Simulation summary

SiO$_2$(101) surface in the α-cristobalite phase with a silanol number of 4.9 OH/nm² (single silanols), etch step (*O)3SiCl + H2O(g) → (*O)3Si(OH) + HCl(g) (H2O replacing Cl), computational cell spanning 1.63 nm² in the surface plane by r2SCAN+rVV10 (remark: this method missed its lab check on barriers; a higher saddle may lie on the way) => activation barrier (from the adsorbed state) 1.03 eV, transition-state energy (relative to the separated reactants) 0.28 eV, reverse barrier (from the adsorbed products) 0.93 eV
F-terminated Si(111) with one F per top-layer Si atom, etch step (*Si)SiF3 + HF(g) → *SiH + SiF4(g) (HF breaking the last Si-Si back bond; once the site has reacted with 2 F2), simulation cell with a 1.15 nm² cross-section parallel to the surface by r2SCAN+rVV10 (remark: this method missed its lab check on barriers; a lower path may exist; an adsorbed atom starts beneath the surface) => activation barrier (from the adsorbed state) 1.57 eV, transition-state energy (relative to the separated reactants) 1.26 eV, reverse barrier (from the adsorbed products) 3.52 eV, overall barrier (largest rise from any state to a later one, desorption included) 1.57 eV